First-principles data

Calculations on Cs₂Hg₃Pb₂S₈ in No. 2 with PBEsol (remark: without LO-TO splitting) yield a highest-frequency Γ mode without LO–TO splitting of 336 1/cm.

Calculations on Ru₄Al₃Sn in No. 229 with LDA yield a theoretical bandgap of 0.00 eV.

Calculations on Zr₂ZnIn in No. 47 with PBEsol yield a mean atomic volume of 19.5 Å³ per atom.

With optB88-vdW, we obtain for orthorhombic GeS (shear strain of +3% between the [010] and [100] directions) a min. optical phonon freq. at Γ (imag. as negative) of 40.18 1/cm.

With WC, we obtain for Al5Ge in Cmmm a near-Fermi-level density of states (DOS, window half-width ≈ 0.2 eV) of 0.399 states/eV per atom.

With evGW@r²SCAN, we obtain for BaZrAs₂O₈ in No. 12 (same cell size and shape as BaTiAs₂O₈) a theoretical bandgap of 7.57 eV.

With r2SCAN, we obtain for CaCrBr₅Cl in No. 1 (remark: doubtful: it includes the strain energy of another functional's geometry) an E_f of -1.48 eV atom⁻¹.

Calculations on Rb₂CaZnF₆ in No. 225 with r2SCAN yield an εs of 7.8.

Calculations on Au₂AgPdIn₂ in No. 5 with MACE-MPA-0 (machine-learned potential) yield a Voigt-Reuss-Hill Poisson ratio ν_VRH of 0.406, a longitudinal sound velocity vl (polycrystalline) of 3.180 km s⁻¹, a vt (polycrystal) of 1.262 km s⁻¹ and a θD from the mean sound velocity of 160.0 K.

Calculations on BaCuAs in P-6m2 with HSE06 yield a bulk modulus B of 54 GPa.

With HSE03+SOC, we obtain for Mo₃Rh in No. 223 (same cell size and shape as Nb₃Rh) a theoretical bandgap of 0.00 eV.

With SevenNet-0 (machine-learned potential), we obtain for Ag₂RhO₂F in No. 164 (remark: without LO-TO splitting) a highest-frequency Γ mode without LO–TO splitting of 443 1/cm.

With HSE06, we obtain for Ti₃NbB₄ in No. 8 a near-Fermi-level density of states (DOS, window half-width ≈ 0.4 eV) of 0.323 states/eV per atom, a G_VRH of 217.8 GPa, an isotropic Young's modulus in the Voigt–Reuss–Hill (VRH) scheme of 502.7 GPa, a frequency of the highest optical mode at Γ in the computed cell of 757.0 1/cm, an E_mix (ref. NbB and TiB, both Cmcm) of -7.329 meV atom⁻¹ and a Voigt-Reuss-Hill Poisson ratio ν_VRH of 0.154.

With PET-OMat-S (machine-learned potential), we obtain for WNb₅ in No. 65 (remark: without LO-TO splitting) a highest-frequency Γ mode without LO–TO splitting of 194 1/cm.

Calculations on YScCTe in No. 164 with PET-MAD-S 1.6 (machine-learned potential) yield an elastic modulus C44 of 75.93 GPa, a Voigt-Reuss-Hill Poisson ratio ν_VRH of 0.191, a longitudinal sound velocity vl (polycrystalline) of 5.702 km s⁻¹, a vt (polycrystal) of 3.524 km s⁻¹ and a θD from the mean sound velocity of 424.9 K.

With PET-MAD-S 1.6 (machine-learned potential), we obtain for Al₈NP₇ in No. 115 (at 3 GPa) a directionally averaged lattice thermal conductivity κL at 300 K of 64.27 W m⁻¹ K⁻¹, a phonon thermal conductivity κph in the plane normal to c at 300 K of 64.49 W m⁻¹ K⁻¹, a c-axis phonon thermal conductivity κph at T = 300 K of 63.82 W m⁻¹ K⁻¹ and a mean phonon thermal conductivity κph at 300 K, excluding phonon-isotope scattering of 64.27 W m⁻¹ K⁻¹.